Calculated properties

formula; space group; case; theory; remark; result; experiment
In3PAsSb; Cm; (010) surface, 4.4 Å film; WC; -; calculated band gap 1.58 eV; -
LiOH; P4/nmm, No. 129; 2D sheet, 1L; PBEsol+D3(BJ); -; formation enthalpy -1.58 eV/atom; -
B20 NiSi; P213; (001) surface, 11.2 Å film; PBEsol; -; surface formation energy 1.06 J/m2; -
ordered NiGe₀.₅Si₀.₅; P2₁/m, No. 11; -; PBE; -; average DOS within approximately ±0.2 eV of the Fermi level 0.314 states/eV per atom; -
monoclinic NaOH; -; neutral O vacancy (V_O), 24-atom supercell, referenced to the pure elements; PBE+D3(BJ); doubtful: it includes the strain energy of another functional's geometry; defect formation energy 3.69 eV; -
MgO; Fm-3m; (110) surface, 9.0 Å film; PBE0@PBE; -; ionization potential 6.41 eV; MgO (Fm-3m): ionisation energy = 9.1 eV (UPS)
Fe₂P₂S₃Se₃; Cm, No. 8; -; rVV10; -; mean layer spacing 6.510 angstrom; -
ordered Cd₀.₂Mg₀.₈O; I-4m2, No. 119; substitutional N on the O site (N_O) (site 3 of 3), 20% N doping; r²SCAN; -; "total magnetization of the cell 1 μ_B; maximum atom-resolved spin moment 0.700 μ_B"; -
SnSi4C3Ge2; Cm; neutral Sn-on-Si antisite (site 3 of 4), 30-atom cell; PBEsol; -; average DOS within approximately ±0.4 eV of the Fermi level 0.175 states/eV per atom; -
BaNa₂S₂; P-3m1, No. 164; neutral S self-interstitial (Sᵢ), 30-atom supercell, referenced to the pure elements; PBE; doubtful: it includes the strain energy of another functional's geometry; defect formation energy 0.88 eV; -
ordered CdS₀.₇₅Se₀.₂₅; P3m1, No. 156; -; AM05; -; calculated smallest direct gap 0.879 eV; -
InGaP2; P3m1; (11-20) surface, 4.0 Å film; r²SCAN; doubtful: it includes the strain energy of another functional's geometry; surface formation energy 0.57 J/m2; -
Ni (001); Fm-3m, No. 225; d_slab = 8.8 Å; PBE; -; work function φ 4.92 eV; work function = 5.22 eV ((001) face)
ordered InSe₀.₅S₀.₅; P6₃mc, No. 186; -; LDA; -; effective mass of electrons 0.08 mₑ; -
Hf3Nb2Al3; P63/mcm; Sc substituting for Nb, 12.5% Sc; AM05; -; average DOS within approximately ±0.4 eV of the Fermi level 0.775 states/eV per atom; -
Cr₂V₂O₇; C2/m, No. 12; -; PBE; -; "a-axis lattice constant 6.025 angstrom; cell parameter along the b axis 8.699 angstrom; lattice constant c 5.061 angstrom"; -
Mg₂Be₄PN₃; Cm, No. 8; -; PBEsol; -; "average distance from N to its 4 nearest neighbors 1.805 angstrom; average distance from P to its 4 nearest neighbors 2.122 angstrom"; -
Rb₂O₆IBr; R3m, No. 160; -; SevenNet-l3i5 (machine-learned potential); -; Debye temperature from elastic wave velocities 188.3 K; -
InGa₅Te₆; Cm, No. 8; -; rev-vdW-DF2; -; calculated band gap 0.62 eV; -
Y2AlSi2; C2/m; Ga substituting for Si, 1 in 14; r2SCAN+SOC; doubtful: it includes the strain energy of another functional's geometry; substitution energy E_sub 0.36 eV; -
HfZr2GeO8; Pm; Nb substituting for Zr (site 1 of 2), 1 in 4; PBE; doubtful: it includes the strain energy of another functional's geometry; substitution energy E_sub 3.16 eV; -
SnC; I-4m2, No. 119; neutral H interstitial (Hᵢ), 32-atom supercell at -1.5% (001) epitaxial strain; PBEsol; doubtful; "total magnetization of the cell 0.108 μ_B; maximum atom-resolved spin moment 0.014 μ_B"; -
Cd₄IBr₅Cl₂; -; 2D sheet; r²SCAN; -; "⟨d_NN⟩ 2.761 angstrom; vertical height h between the lowest and highest atoms 3.419 angstrom; a-axis lattice constant 7.993 angstrom; cell parameter along the b axis 13.89 angstrom; average distance from I to its 3 nearest neighbors 2.956 angstrom; average distance from Br to its 3 nearest neighbors 2.795 angstrom"; -
CuPd₃; Pm-3m, No. 221; -; PBEsol; -; calculated band gap 0.00 eV; -